MnCu4ZnInGa (No. 99), 2/2 superlattice by r2SCAN (remark: doubtful: it includes the strain energy of another functional's geometry) → E_form -0.05 eV per atom
Ta4MnP (No. 124) by MS0 (remark: doubtful: it includes the strain energy of another functional's geometry) → E_form -0.26 eV per atom